Relaxed structures from a DFT study of interstitial O near the interface of amorphous ZrO2 on amorphous Al2O3

They can include metastable forms and reference structures, such as a clean host or a free molecule. Learned potentials proposed many of the starting structures, and made any amorphous part.

A periodic cell (Al52O159Zr40, charge +2, net moment 2 μB), relaxed in r2SCAN:
251
Lattice="11 0 0 0 11 0 0 0 23.5601" pbc="T T T"
O 0.709 4.49 0.089
Zr 0.043 6.529 0.165
Zr 1.114 9.44 0.33
Zr 4.612 2.234 0.411
O 2.318 0.119 0.508
O 9.592 3.083 0.477
O 3.843 5.35 0.508
O 6.995 7.19 0.526
Zr 8.095 1.793 0.787
O 9.967 8.185 1.021
Zr 7.991 8.847 1.012
Zr 4.447 9.979 1.015
O 4.344 7.721 1.433
O 8.525 10.914 1.39
O 7.453 4.948 1.532
O 1.424 7.586 1.46
O 0.82 1.883 1.595
O 6.263 9.746 1.746
Zr 5.402 5.743 1.901
O 4.321 1.03 1.976
O 5.011 3.64 2.035
Zr 10.978 3.719 2.091
O 10.214 5.764 2.091
O 0.638 9.888 2.303
O 6.937 1.612 2.612
Zr 2.034 0.569 2.711
O 3.244 9.819 2.665
O 1.648 4.252 2.937
Zr 10.678 8.063 2.979
O 8.512 8.917 3.088
Zr 8.4 5.339 3.267
Zr 2.986 7.882 3.251
Zr 7.448 10.742 3.324
O 3.963 6.111 3.388
O 6.719 6.642 3.433
O 9.509 3.532 3.532
Zr 5.149 2.346 3.596
O 1.266 6.961 3.991
O 3.262 1.604 4.071
O 7.058 4.014 4.221
O 8.981 0.718 4.263
O 0.947 0.748 4.421
O 9.425 6.933 4.381
Zr 2.613 4.924 4.476
O 6.134 9.666 4.486
O 4.436 3.945 4.703
Zr 7.533 7.94 4.898
O 0.023 8.978 4.878
Zr 8.352 2.517 5.05
O 3.513 8.389 5.13
O 6.399 1.692 5.288
Zr 10.415 10.816 5.508
O 1.816 3.389 5.606
O 8.613 9.565 5.694
Zr 2.326 1.399 5.928
Zr 5.911 4.711 5.918
O 7.5 6.095 5.976
Zr 0.156 7.178 5.959
Zr 4.802 9.519 6.136
O 10.029 1.982 6.244
O 10.43 5.179 6.219
O 1.871 5.914 6.192
O 4.153 0.483 6.286
O 6.527 8.425 6.653
O 1.291 10.863 6.737
O 7.685 3.656 6.779
O 4.508 5.986 6.764
O 4.941 3.416 7.259
Zr 0.937 4.149 7.279
Zr 8.828 5.303 7.426
O 1.227 8.124 7.413
Zr 5.775 1.506 7.466
O 7.824 0.918 7.603
O 9.592 7.296 7.636
Zr 7.843 9.813 7.564
O 9.962 10.521 7.605
Zr 3.028 6.941 7.74
O 1.674 2.32 7.892
O 5.854 10.452 7.922
O 3.829 8.816 7.98
Zr 9.652 1.65 8.232
O 10.165 3.739 8.364
Zr 0.796 9.875 8.442
O 6.513 5.787 8.462
O 1.658 5.525 8.604
O 6.667 6.984 8.699
O 4.03 1.082 8.902
Zr 4.864 4.23 9.15
O 6.17 2.546 9.257
O 8.385 9.267 9.441
O 0.092 0.8 9.529
O 8.751 5.569 9.48
O 4.136 6.147 9.554
Zr 4.355 10.117 9.552
Zr 2.238 1.729 9.809
O 2.233 10.474 9.795
O 3.147 3.677 9.853
Zr 9.536 7.481 9.87
O 0.078 8.781 10.041
O 8.978 2.205 10.088
O 5.772 8.561 10.232
O 2.296 7.508 10.374
O 5.922 0.01 10.638
O 0.792 3.738 10.642
Zr 9.62 4.057 10.624
Zr 1.987 5.478 10.623
Zr 5.648 1.921 11.136
O 5.53 4.079 11.127
O 10.754 6.128 11.083
Zr 4.455 7.363 11.229
Zr 7.343 9.649 11.192
O 3.717 1.58 11.445
Zr 10.206 0.886 11.479
O 3.7 9.246 11.49
O 8.488 7.848 11.557
Zr 1.578 9.034 11.635
O 1.304 1.454 11.782
O 8.244 0.382 11.927
O 8.242 4.494 12.104
O 3.247 5.923 12.233
O 6.191 6.599 12.217
O 10.187 2.756 12.29
Al 6.519 4.859 12.296
O 10.942 10.136 12.309
Al 0.901 3.197 12.372
Al 2.761 1.247 12.933
Al 10.798 6.33 12.885
O 6.49 2.134 12.955
O 1.155 7.507 13.047
Al 7.596 7.37 13.107
O 0.739 4.836 13.167
O 7.025 9.127 13.152
O 2.122 10.481 13.405
Al 8.128 1.366 13.533
O 2.247 2.931 13.539
O 9.133 6.332 13.666
O 4.263 0.662 13.827
Al 2.768 6.595 13.843
O 9.832 0.771 13.855
O 6.636 4.648 14.049
O 3.616 8.191 14.066
Al 0.328 10.704 14.08
Al 8.418 4.581 14.155
Al 5.64 1.542 14.425
Al 3.613 10.025 14.419
O 8.658 2.851 14.46
O 7.049 0.476 14.719
O 4.395 5.875 14.659
Al 1.557 4.091 14.847
Al 6.881 9.704 14.835
O 6.805 7.342 14.885
O 0.875 1.22 15.063
Al 10.238 2.148 15.09
Al 4.946 7.545 15.168
Al 5.412 4.626 15.309
O 1.955 5.837 15.264
O 5.202 9.502 15.41
O 10.826 9.658 15.4
O 10.848 3.864 15.458
O 5.231 2.833 15.565
O 8.243 9.188 15.829
O 3.062 10.777 15.945
O 8.434 5.229 15.955
Al 8.22 7.322 16.077
Al 2.196 1.326 16.226
O 2.4 3.188 16.169
O 9.995 7.089 16.362
O 9.655 1.238 16.494
Al 9.331 10.434 16.542
Al 10.245 5.2 16.604
Al 0.063 8.464 16.682
O 4.333 7.379 16.826
Al 2.248 6.253 17.006
O 5.852 4.906 17.056
Al 4.344 10.299 17.172
Al 5.501 2.412 17.334
O 1.632 7.926 17.338
O 5.29 0.737 17.426
O 7.242 2.863 17.543
Al 7.641 4.679 17.502
O 0.702 5.519 17.556
Al 8.519 1.677 17.737
O 7.371 7.148 17.657
O 10.344 9.691 17.814
O 8.026 10.997 17.791
O 2.454 1.535 17.933
Al 2.515 3.38 17.961
Al 5.626 7.623 17.977
O 9.553 4.371 18.086
O 3.174 5.183 18.081
O 5.547 9.347 18.179
O 2.984 10.068 18.398
O 4.375 3.156 18.567
Al 4.883 4.977 18.616
Al 2.131 8.659 18.877
Al 6.894 10.243 18.864
O 1.135 3.549 19.125
Al 0.12 5.061 19.228
O 9.137 2.05 19.317
O 7.601 5.124 19.257
O 5.313 6.585 19.337
Al 2.655 0.502 19.441
Al 8.028 6.958 19.433
Al 10.672 10.365 19.418
O 9.758 6.837 19.643
O 0.831 0.619 19.732
O 7.671 8.843 19.659
Al 8.785 3.825 19.756
O 0.675 8.979 19.844
O 1.106 6.212 20.233
O 3.032 7.905 20.171
O 6.678 0.415 20.255
Al 0.948 2.297 20.358
O 5.311 4.417 20.414
O 2.706 1.998 20.467
Al 3.937 3.208 20.565
Al 0.007 7.549 20.611
O 9.422 10.771 20.57
Al 8.244 1.265 20.694
O 10.22 4.236 20.72
O 3.716 10.637 20.767
O 7.804 3.017 21.03
Al 2.685 6.299 21.016
Al 5.752 6.059 21.105
O 7.285 6.965 21.165
Al 3.952 8.893 21.35
Al 5.256 0.287 21.428
O 2.963 4.525 21.358
Al 7.23 8.705 21.355
O 5.026 2.214 21.587
O 5.647 9.365 21.674
Al 6.344 3.444 21.808
O 4.372 6.934 21.893
O 0.399 2.386 22.066
O 0.098 8.063 22.323
Al 9.485 10.615 22.318
O 8.419 0.998 22.482
Al 10.318 3.846 22.509
O 6.387 5.053 22.524
O 8.366 9.269 22.579
O 2.02 6.379 22.744
O 9.401 5.507 22.927
O 3.139 8.873 23.049
Al 2.493 4.53 23.123
O 0.032 10.928 23.054
O 5.105 0.346 23.218
Al 1.246 1.495 23.423
O 2.733 2.754 23.434
O 6.547 2.711 23.494
Al 7.721 5.701 23.453
Al 3.514 7.073 23.521

A periodic cell (Al52O159Zr40, charge +1, net moment 1 μB), relaxed in r2SCAN:
251
Lattice="11 0 0 0 11 0 0 0 23.5601" pbc="T T T"
O 0.714 4.502 0.108
Zr 0.021 6.534 0.178
Zr 1.115 9.461 0.319
Zr 4.615 2.226 0.419
O 2.316 0.132 0.509
O 9.606 3.074 0.508
O 3.837 5.354 0.496
O 6.979 7.181 0.519
Zr 8.106 1.778 0.798
O 9.912 8.182 1.002
Zr 7.941 8.864 1.029
Zr 4.426 9.983 1.034
O 1.392 7.614 1.45
O 4.322 7.723 1.432
O 8.523 10.904 1.391
O 0.848 1.916 1.631
O 7.444 4.929 1.574
O 6.235 9.772 1.777
Zr 5.39 5.729 1.903
O 4.304 1.018 1.984
O 4.993 3.619 2.029
Zr 10.996 3.773 2.146
O 10.191 5.76 2.088
O 0.598 9.93 2.273
O 6.936 1.591 2.572
Zr 2.029 0.578 2.747
O 3.198 9.799 2.665
Zr 10.633 8.14 2.939
O 1.649 4.297 3.011
O 8.473 8.94 3.091
Zr 2.956 7.85 3.235
Zr 8.336 5.323 3.359
O 3.942 6.078 3.375
O 6.681 6.667 3.365
Zr 7.414 10.755 3.405
Zr 5.174 2.315 3.593
O 9.527 3.571 3.605
O 1.189 7.037 3.962
O 3.279 1.557 4.11
O 9.033 0.697 4.237
O 6.978 3.921 4.216
O 9.42 6.958 4.337
O 0.971 0.721 4.476
O 6.074 9.563 4.472
Zr 2.704 4.862 4.577
O 4.437 3.834 4.735
O 10.952 9.023 4.848
Zr 7.486 7.922 4.873
Zr 8.352 2.497 5.041
O 3.428 8.339 5.129
O 6.467 1.457 5.165
Zr 10.396 10.818 5.533
O 1.744 3.328 5.6
O 7.527 5.988 5.742
O 8.526 9.565 5.696
Zr 0.096 7.131 5.801
Zr 2.348 1.368 5.982
Zr 5.865 4.712 6.003
O 1.678 5.83 6.114
Zr 4.785 9.394 6.131
O 4.188 0.36 6.26
O 10.061 1.982 6.293
O 10.199 5.359 6.407
O 4.209 5.881 6.463
O 7.734 3.482 6.722
O 6.474 8.274 6.652
O 1.332 10.819 6.792
O 4.878 3.191 7.201
Zr 0.686 4.092 7.176
Zr 5.793 1.346 7.382
O 1.049 8.019 7.388
O 7.808 0.752 7.593
Zr 8.467 5.315 7.588
Zr 7.873 9.544 7.629
O 9.953 10.435 7.59
Zr 2.886 6.832 7.656
O 1.577 2.333 7.897
O 9.005 7.517 7.863
O 6.403 5.232 8.023
O 3.745 8.693 7.993
O 5.83 10.302 7.968
Zr 9.534 1.598 8.255
O 9.983 3.728 8.419
Zr 0.733 9.805 8.438
O 1.517 5.405 8.514
O 3.903 0.968 8.811
Zr 5.064 4.12 9.041
O 6.143 2.308 9.246
O 4.013 5.988 9.386
O 0.036 0.758 9.517
Zr 4.245 10.101 9.474
O 8.61 5.569 9.618
O 8.46 9.488 9.631
O 6.461 7.239 9.705
Zr 2.206 1.774 9.767
O 3.172 3.618 9.82
O 2.166 10.384 9.846
Zr 9.402 7.491 9.943
O 8.948 2.156 10.143
O 5.992 8.435 10.1
O 0.059 8.69 10.059
O 2.251 7.38 10.294
Zr 2.027 5.33 10.465
O 0.777 3.681 10.628
Zr 9.598 4.055 10.632
O 5.81 10.829 10.722
O 5.605 4.002 11.082
O 10.666 6.065 11.091
Zr 4.449 7.133 11.051
Zr 5.678 1.825 11.16
O 3.783 9.025 11.344
Zr 7.43 9.776 11.333
O 3.743 1.525 11.41
Zr 10.228 0.887 11.464
Zr 1.581 8.948 11.554
O 8.425 7.906 11.653
O 1.308 1.447 11.762
O 8.2 0.488 11.991
O 8.249 4.45 12.166
O 3.274 5.922 12.186
O 6.164 6.556 12.229
O 10.198 2.739 12.314
Al 6.525 4.807 12.301
O 10.942 10.118 12.289
Al 0.907 3.182 12.375
Al 2.772 1.221 12.898
Al 10.794 6.291 12.867
O 6.469 2.15 12.998
O 1.159 7.468 13.018
O 0.745 4.807 13.185
Al 7.536 7.364 13.155
O 6.977 9.139 13.23
O 2.141 10.457 13.361
O 2.27 2.91 13.523
Al 8.128 1.408 13.596
O 9.126 6.327 13.684
O 4.268 0.643 13.824
Al 2.762 6.602 13.808
O 9.817 0.748 13.886
O 6.632 4.639 14.067
O 3.577 8.197 14.121
Al 0.33 10.681 14.055
Al 8.42 4.586 14.158
Al 3.592 10.014 14.428
Al 5.617 1.545 14.45
O 8.673 2.862 14.509
O 4.388 5.872 14.648
O 7.039 0.501 14.77
Al 1.564 4.09 14.836
O 6.784 7.312 14.919
Al 6.863 9.733 14.896
O 0.887 1.207 15.042
Al 10.259 2.138 15.101
Al 4.921 7.54 15.179
Al 5.405 4.63 15.318
O 1.962 5.838 15.252
O 10.837 9.647 15.395
O 10.865 3.852 15.476
O 5.186 9.499 15.454
O 5.21 2.838 15.584
O 8.242 9.181 15.844
O 3.052 10.78 15.946
O 8.439 5.229 15.97
Al 8.219 7.308 16.087
Al 2.196 1.329 16.218
O 2.402 3.185 16.163
O 9.996 7.086 16.377
O 9.681 1.233 16.514
Al 9.344 10.431 16.541
Al 10.255 5.194 16.61
Al 0.068 8.459 16.683
O 4.319 7.357 16.841
Al 2.265 6.255 16.995
O 5.854 4.901 17.065
Al 4.34 10.294 17.172
Al 5.501 2.409 17.344
O 1.636 7.924 17.339
O 5.286 0.733 17.422
O 7.246 2.854 17.543
Al 7.643 4.669 17.507
O 0.714 5.519 17.556
Al 8.527 1.672 17.741
O 7.365 7.149 17.667
O 10.353 9.692 17.815
O 8.026 10.994 17.786
O 2.45 1.535 17.929
Al 2.513 3.379 17.96
Al 5.619 7.616 17.985
O 9.566 4.366 18.096
O 3.178 5.172 18.075
O 5.543 9.342 18.188
O 2.978 10.069 18.397
O 4.379 3.15 18.577
Al 4.884 4.971 18.624
Al 2.129 8.657 18.877
Al 6.896 10.239 18.866
O 1.136 3.548 19.128
Al 0.125 5.059 19.229
O 9.141 2.045 19.322
O 7.607 5.117 19.257
O 5.307 6.576 19.343
Al 2.651 0.507 19.441
Al 8.028 6.957 19.434
Al 10.672 10.367 19.424
O 9.758 6.834 19.644
O 0.828 0.625 19.738
O 7.683 8.847 19.658
Al 8.793 3.824 19.767
O 0.675 8.979 19.847
O 6.678 0.417 20.25
O 1.107 6.216 20.229
O 3.033 7.907 20.169
Al 0.947 2.304 20.373
O 5.312 4.415 20.425
O 2.705 2.002 20.467
Al 3.938 3.208 20.576
Al 0.004 7.549 20.616
O 9.423 10.765 20.576
Al 8.244 1.262 20.698
O 10.228 4.227 20.734
O 3.713 10.642 20.761
O 7.8 3.014 21.026
Al 2.683 6.302 21.019
Al 5.756 6.055 21.118
O 7.279 6.967 21.148
Al 3.95 8.899 21.347
Al 5.255 0.285 21.43
O 2.958 4.528 21.356
Al 7.229 8.702 21.353
O 5.028 2.209 21.589
O 5.645 9.365 21.653
Al 6.35 3.438 21.822
O 4.372 6.934 21.891
O 0.408 2.394 22.084
O 0.084 8.069 22.322
Al 9.474 10.608 22.33
O 8.418 1 22.479
Al 10.319 3.843 22.539
O 6.402 5.049 22.533
O 8.34 9.276 22.587
O 2.013 6.389 22.741
O 9.39 5.494 22.935
O 3.138 8.88 23.039
Al 2.489 4.537 23.126
O 0.022 10.939 23.055
O 5.096 0.332 23.219
O 2.741 2.764 23.433
Al 1.25 1.519 23.456
O 6.549 2.699 23.496
Al 7.722 5.68 23.504
Al 3.513 7.077 23.514

A periodic cell (Al52O159Zr40, charge +1, net moment 1 μB), relaxed in r2SCAN:
251
Lattice="11 0 0 0 11 0 0 0 23.5601" pbc="T T T"
O 0.713 4.503 0.109
Zr 0.02 6.537 0.172
Zr 1.123 9.464 0.34
Zr 4.626 2.228 0.415
O 2.324 0.14 0.501
O 9.606 3.078 0.512
O 3.83 5.359 0.501
O 6.974 7.2 0.502
Zr 8.112 1.771 0.789
O 9.93 8.184 1.018
Zr 4.456 9.978 1.034
Zr 7.96 8.855 1.061
O 1.416 7.598 1.443
O 4.342 7.721 1.412
O 8.508 10.88 1.393
O 0.857 1.923 1.63
O 7.436 4.954 1.57
Zr 5.389 5.734 1.89
O 6.234 9.752 1.906
O 4.316 1.018 1.977
O 4.997 3.616 2.01
Zr 0 3.779 2.142
O 10.2 5.776 2.092
O 0.621 9.905 2.306
O 6.956 1.593 2.544
O 3.205 9.799 2.618
Zr 2.053 0.586 2.735
O 1.644 4.314 3.014
Zr 10.645 8.1 2.971
O 8.518 8.913 3.104
Zr 2.952 7.845 3.182
Zr 8.33 5.314 3.363
O 3.96 6.086 3.376
O 6.702 6.716 3.351
Zr 7.517 10.789 3.444
Zr 5.195 2.313 3.58
O 9.521 3.595 3.594
O 1.223 7.054 3.985
O 9.159 0.796 4.079
O 3.291 1.553 4.101
O 6.934 3.889 4.178
O 9.447 6.928 4.353
O 6.062 9.515 4.405
O 0.984 0.739 4.456
Zr 2.69 4.891 4.58
O 4.407 3.828 4.721
Zr 7.564 7.878 4.859
O 10.861 9.001 4.916
Zr 8.344 2.488 4.988
O 3.423 8.438 5.04
O 6.532 1.364 5.075
O 8.327 9.829 5.529
Zr 10.392 10.873 5.487
O 1.736 3.359 5.614
O 7.536 5.906 5.638
Zr 0.144 7.159 5.903
Zr 2.323 1.397 5.971
Zr 5.822 4.729 5.975
O 1.72 5.845 6.163
Zr 4.655 9.426 6.198
O 4.151 0.409 6.282
O 9.997 1.946 6.258
O 10.235 5.333 6.378
O 4.237 5.94 6.437
O 6.413 8.369 6.507
O 7.711 3.449 6.696
O 1.268 10.87 6.784
O 4.869 3.243 7.202
Zr 0.745 4.138 7.235
O 1.309 8.107 7.348
O 8.581 7.561 7.401
Zr 5.735 1.4 7.489
Zr 8.476 5.198 7.497
O 9.877 10.458 7.517
Zr 7.77 9.693 7.571
O 7.753 0.825 7.673
Zr 2.943 6.845 7.726
O 10.008 7.663 7.792
O 1.577 2.337 7.912
O 5.815 10.335 7.949
O 6.433 5.279 7.969
O 3.814 8.709 7.969
Zr 9.537 1.605 8.25
O 10.001 3.723 8.388
Zr 0.669 9.8 8.419
O 1.563 5.454 8.564
O 3.984 0.996 8.863
Zr 5.108 4.21 9.049
O 6.169 2.412 9.255
O 10.976 0.706 9.503
O 8.684 5.656 9.493
O 4.129 6.052 9.457
O 8.411 9.36 9.52
Zr 4.304 10.049 9.564
Zr 2.245 1.745 9.767
O 3.22 3.631 9.784
O 2.176 10.402 9.761
Zr 9.486 7.488 10.013
O 8.937 2.199 10.116
O 0.105 8.708 10.093
O 5.793 8.508 10.17
O 2.332 7.407 10.315
Zr 2.154 5.327 10.525
O 0.807 3.743 10.64
Zr 9.609 4.079 10.616
O 5.822 10.976 10.682
O 5.598 4.059 11.091
O 10.634 6.1 11.141
Zr 4.494 7.295 11.117
Zr 5.627 1.906 11.161
Zr 7.28 9.656 11.205
O 3.703 1.573 11.44
Zr 10.175 0.858 11.46
O 3.69 9.156 11.469
Zr 1.578 8.969 11.597
O 1.286 1.443 11.738
O 8.464 7.902 11.66
O 8.195 0.385 11.948
O 8.251 4.492 12.118
O 3.272 5.906 12.223
O 6.188 6.584 12.221
O 10.174 2.742 12.261
Al 6.532 4.851 12.295
O 10.943 10.119 12.301
Al 0.881 3.179 12.364
Al 2.738 1.223 12.912
Al 10.792 6.294 12.911
O 6.467 2.139 12.978
O 1.158 7.469 13.041
O 0.701 4.79 13.215
Al 7.546 7.38 13.157
O 6.935 9.13 13.184
O 2.114 10.474 13.396
Al 8.112 1.366 13.539
O 2.226 2.899 13.532
O 9.116 6.328 13.708
O 4.249 0.652 13.83
Al 2.769 6.591 13.822
O 9.815 0.758 13.857
O 6.635 4.645 14.053
O 3.577 8.195 14.128
Al 0.314 10.686 14.061
Al 8.418 4.581 14.16
Al 5.617 1.539 14.438
Al 3.584 10.019 14.43
O 8.658 2.849 14.461
O 7.034 0.487 14.744
O 4.392 5.877 14.672
Al 1.535 4.079 14.841
O 6.781 7.324 14.917
Al 6.854 9.72 14.857
O 0.857 1.202 15.069
Al 10.228 2.133 15.094
Al 4.92 7.547 15.192
Al 5.413 4.63 15.313
O 1.954 5.824 15.258
O 10.814 9.645 15.394
O 10.839 3.84 15.494
O 5.184 9.504 15.454
O 5.219 2.839 15.573
O 8.229 9.181 15.828
O 8.428 5.216 15.977
O 3.044 10.774 15.955
Al 8.211 7.31 16.087
Al 2.181 1.321 16.226
O 2.389 3.179 16.167
O 9.986 7.082 16.383
O 9.638 1.225 16.498
Al 9.326 10.422 16.538
Al 10.241 5.187 16.617
Al 0.059 8.457 16.68
O 4.322 7.37 16.855
Al 2.247 6.245 16.996
O 5.85 4.895 17.067
Al 4.344 10.292 17.169
Al 5.492 2.411 17.336
O 1.628 7.92 17.334
O 5.274 0.739 17.414
Al 7.636 4.662 17.515
O 7.237 2.849 17.555
O 0.701 5.514 17.561
Al 8.508 1.658 17.746
O 7.364 7.149 17.674
O 10.345 9.691 17.813
O 8.019 10.978 17.801
O 2.44 1.532 17.937
Al 2.504 3.375 17.961
Al 5.62 7.62 17.996
O 9.559 4.36 18.106
O 3.169 5.173 18.078
O 5.543 9.345 18.203
O 2.982 10.065 18.404
O 4.369 3.15 18.577
Al 4.875 4.969 18.621
Al 2.13 8.652 18.87
Al 6.902 10.221 18.887
O 1.132 3.545 19.135
Al 0.117 5.056 19.235
O 9.141 2.032 19.322
O 7.603 5.112 19.265
O 5.306 6.57 19.348
Al 2.653 0.502 19.444
Al 8.027 6.946 19.443
Al 10.673 10.361 19.421
O 0.828 0.617 19.747
O 9.757 6.826 19.652
O 7.678 8.829 19.681
Al 8.791 3.813 19.768
O 0.675 8.973 19.84
O 1.105 6.212 20.23
O 3.032 7.904 20.167
O 6.683 0.407 20.262
Al 0.947 2.298 20.375
O 5.316 4.403 20.425
O 2.705 1.994 20.474
Al 3.938 3.201 20.575
Al 0.005 7.548 20.615
O 9.425 10.748 20.579
Al 8.252 1.25 20.702
O 10.222 4.222 20.739
O 3.72 10.64 20.771
O 7.802 3.002 21.029
Al 2.683 6.297 21.012
Al 5.751 6.045 21.117
O 7.282 6.946 21.166
Al 3.948 8.895 21.347
Al 5.266 0.276 21.438
O 2.961 4.524 21.355
Al 7.229 8.681 21.379
O 5.025 2.202 21.599
O 5.645 9.352 21.667
Al 6.351 3.433 21.819
O 4.368 6.928 21.888
O 0.409 2.392 22.087
O 0.079 8.071 22.323
Al 9.482 10.587 22.332
O 8.431 0.984 22.48
Al 10.317 3.842 22.541
O 6.386 5.042 22.541
O 8.342 9.264 22.608
O 2.009 6.386 22.733
O 9.389 5.496 22.939
O 3.139 8.88 23.041
Al 2.489 4.537 23.123
O 0.021 10.931 23.072
O 5.153 0.322 23.235
O 2.748 2.766 23.434
Al 1.257 1.523 23.455
O 6.564 2.699 23.491
Al 7.715 5.694 23.49
Al 3.506 7.079 23.505
